Simulation summary

[CCSD(T)//PBE0-D3(BJ)] gas-phase reaction Al(tBu)3 + HF → Al(tBu)2F + isobutane (remark: not checked against measurements; the reactants first form a complex; the barrier from the reactants' complex may be much higher): single-step enthalpy of the transition state relative to separated reactants at 298 K = -23.3 kJ/mol
[PBE0-D3(BJ)//ωB97X-D3(BJ)] the gas-phase reaction MoOCl4 + C6H5OH → Mo(OC6H5)(OH)Cl4, second reactant: a molecular model of a phenolic hydroxyl; surface modeled: an oxidised carbon mask, or a resist (remark: not checked against measurements): activation enthalpy at 298 K relative to the separated reactants on the singlet surface = 88.7 kJ/mol
[ωB97M(2)//PBE0-D3(BJ)] gas-phase reaction AsH2Et → AsH + C2H6 (remark: not checked against measurements; the products need a change of spin): Δ‡H at 298 K (one step) = 202.7 kJ/mol
[ωB97M-V//PBE0-D3(BJ)] the gas-phase reaction SiCl3(NEt2) → SiHCl3 + EtN=CHMe (remark: not checked against measurements): Δ‡H at 298 K (one step) = 286.6 kJ/mol, one-step activation free energy at 298 K and 1 bar = 287 kJ/mol, one-step activation free energy at 500 K and 1 bar = 287 kJ/mol, one-step activation free energy at 700 K and 1 bar = 288 kJ/mol
[ωB97M(2)//PBE0-D3(BJ)] gas-phase reaction Si(nPr)(OMe)3 + HF → SiF(OMe)3 + C3H8 (remark: not checked against measurements; the barrier from the reactants' complex may be much higher): single-step enthalpy of the transition state relative to separated reactants at 298 K = 136.7 kJ/mol
[CCSD(T)//PBE0-D3(BJ)] the gas-phase reaction GaCl2(NiPr2) → GaHCl2 + iPrN=CMe2 (remark: not checked against measurements): Δ‡H at 298 K (one step) = 148.4 kJ/mol
[r²SCAN-D4//PBE0-D3(BJ)] gas-phase reaction Sn(OiPr)2 → Sn(OH)(OiPr) + propene (remark: not checked against measurements): Δ‡H at 298 K (one step) = 233.1 kJ/mol
[CCSD(T)//PBE0-D3(BJ)] gas-phase reaction TiF4 + H2 → TiHF3 + HF (remark: not checked against measurements; the saddle lies below the separated products): single-step enthalpy of the transition state relative to separated reactants at 298 K = 181.6 kJ/mol
[r²SCAN-D4//PBE0-D3(BJ)] gas-phase reaction SnMe4 + NH3 → SnMe3(NH2) + CH4 (remark: not checked against measurements; the barrier from the reactants' complex may be much higher): single-step enthalpy of the transition state relative to separated reactants at 298 K = 152.6 kJ/mol
[ωB97M(2)//PBE0-D3(BJ)] gas-phase reaction ZrCl3(StBu) → ZrCl3(SH) + Me2C=CH2 (remark: not checked against measurements): Δ‡H at 298 K (one step) = 164.2 kJ/mol
[ωB97M-V//ωB97X-D3(BJ)] exchange reaction WCl6(g) + Al(CH3)3(g) → W(CH3)Cl5(g) + Al(CH3)2Cl(g) (remark: not checked against measurements): activation enthalpy at 298 K relative to the separated reactants on the singlet surface = 55.7 kJ/mol
[ωB97M-V//ωB97X-D3(BJ)] the gas-phase ligand exchange TaI5 + SiH2Cl2 → TaHI4 + SiHCl2I (remark: not checked against measurements): activation enthalpy at 298 K relative to the separated reactants on the singlet surface = 63.2 kJ/mol
[r²SCAN-D4//ωB97X-D3(BJ)] gas-phase protolysis Ni(CH2CHCH2)Cp + HI → NiCpI + CH3CHCH2 (remark: the same calculation in ωB97M-V missed its lab check on activation energies): TS enthalpy relative to isolated reactants (triplet surface, T = 298 K) = 85.7 kJ/mol
[ωB97M(2)//PBE0-D3(BJ)] gas-phase reaction SnH3Me → SnH2 + CH4 (remark: not checked against measurements): Δ‡H at 298 K (one step) = 239.7 kJ/mol
[PBE0-D3(BJ)] gas-phase reaction InCp + H2O → In(OH) + CpH (remark: not checked against measurements; the saddle lies below the separated products; the barrier from the reactants' complex may be much higher): single-step enthalpy of the transition state relative to separated reactants at 298 K = 55.7 kJ/mol, ΔS^‡ of the elementary step at 298 K and 1 bar, vs. separated reactants = -128 J/(mol K)
[PW6B95-D3(BJ)//ωB97X-D3(BJ)] vapor-phase oxidative addition (OA) step W(CO)5 + CH3CH2I → W(C2H5)I(CO)5 (remark: the same calculation in ωB97M-V missed its lab check on activation energies; backside and radical paths weren't searched): activation enthalpy at 298 K relative to the separated reactants on the singlet surface = 34.2 kJ/mol
[PW6B95-D3(BJ)//ωB97X-D3(BJ)] the gas-phase ligand exchange SiH3N(CH3)2 + Al(CH3)3 → SiH2(CH3)(N(CH3)2) + AlH(CH3)2 (remark: not checked against measurements): activation enthalpy at 298 K relative to the separated reactants on the singlet surface = 41.6 kJ/mol
[PW6B95-D3(BJ)//ωB97X-D3(BJ)] exchange reaction HfF4(g) + SiH2Cl2(g) → HfClF3(g) + SiH2ClF(g) (remark: not checked against measurements): activation enthalpy at 298 K relative to the separated reactants on the singlet surface = 23.9 kJ/mol
[r²SCAN-D4//ωB97X-D3(BJ)] the gas-phase ligand exchange WOCl4 + Al(C2H5)3 → WO(C2H5)Cl3 + Al(C2H5)2Cl (remark: not checked against measurements): activation enthalpy at 298 K relative to the separated reactants on the singlet surface = -16.5 kJ/mol
[CCSD(T)//PBE0-D3(BJ)] gas-phase reaction TeH(NHtBu) → Te + tBuNH2 (remark: not checked against measurements; the products need a change of spin): Δ‡H at 298 K (one step) = 137.4 kJ/mol
[PBE0-D3(BJ)//ωB97X-D3(BJ)] the gas-phase ligand exchange Ga(CH3)3 + Si2H6 → GaH(CH3)2 + CH3SiH2SiH3 (remark: not checked against measurements): activation enthalpy at 298 K relative to the separated reactants on the singlet surface = 96.4 kJ/mol
[CCSD(T)//PBE0-D3(BJ)] gas-phase reaction AlMe2(NiPr2) → AlHMe2 + iPrN=CMe2 (remark: not checked against measurements; the saddle lies below the separated products): Δ‡H at 298 K (one step) = 134.3 kJ/mol
[r²SCAN-D4//ωB97X-D3(BJ)] gas-phase reaction SiCl(CH3)3 + SiH(OSiH3)3 → SiH(CH3)3 + SiCl(OSiH3)3, second reactant: a molecular model of a hydride; surface modeled: silica (remark: not checked against measurements): activation enthalpy at 298 K relative to the separated reactants on the singlet surface = 160.2 kJ/mol
[r²SCAN-D4//PBE0-D3(BJ)] the gas-phase reaction SiH2(NEt2)2 → SiH(NEt2) + HNEt2 (remark: not checked against measurements): Δ‡H at 298 K (one step) = 260.8 kJ/mol
[ωB97M(2)//PBE0-D3(BJ)] the gas-phase reaction MoO(NMe2)4 → Mo(O)H(NMe2)3 + MeN=CH2 (remark: not checked against measurements): Δ‡H at 298 K (one step) = 170.1 kJ/mol
[r²SCAN-D4//PBE0-D3(BJ)] gas-phase reaction SbH2(NEtMe) → SbH3 + MeN=CHMe (remark: not checked against measurements): Δ‡H at 298 K (one step) = 238.8 kJ/mol
[r²SCAN-D4//PBE0-D3(BJ)] gas-phase reaction TeH(OtBu) → TeH(OH) + Me2C=CH2 (remark: not checked against measurements): Δ‡H at 298 K (one step) = 188.4 kJ/mol
[PBE0-D3(BJ)//ωB97X-D3(BJ)] exchange reaction MoF6(g) + Zn(C2H5)2(g) → Mo(C2H5)F5(g) + Zn(C2H5)F(g) (remark: not checked against measurements): activation enthalpy at 298 K relative to the separated reactants on the singlet surface = 32.8 kJ/mol
[r²SCAN-D4//ωB97X-D3(BJ)] gas-phase reaction Hf(CH3O)(MeCp)2(CH3) + HOSiH2OSiH2OH → Hf(OSiH2OSiH2OH)(CH3O)(MeCp)2 + CH4, second reactant: a molecular model of a pair of neighbouring silanols; surface modeled: silica (remark: not checked against measurements; a proton relay through the neighboring OH wasn't searched, and can be far lower): activation enthalpy at 298 K relative to the separated reactants on the singlet surface = -5.0 kJ/mol
[ωB97M(2)//PBE0-D3(BJ)] gas-phase reaction Si3H8 + H2O → SiH(SiH3)2(OH) + H2 (remark: not checked against measurements; the barrier from the reactants' complex may be much higher): single-step enthalpy of the transition state relative to separated reactants at 298 K = 154.8 kJ/mol
[ωB97M-V//ωB97X-D3(BJ) (ωB97X-V for some structures)] MoOCl4 + SiH4 → MoO(SiH3)Cl3 + HCl (silylation, gas phase) (remark: not checked against measurements): activation enthalpy at 298 K relative to the separated reactants on the singlet surface = 118.4 kJ/mol
[PBE0-D3(BJ)] gas-phase reaction SiMe3(OEt) → SiHMe3 + MeCHO (remark: not checked against measurements): Δ‡H at 298 K (one step) = 286.7 kJ/mol, Δ‡S (one step, 298 K, 1 bar) = -9 J/(mol K)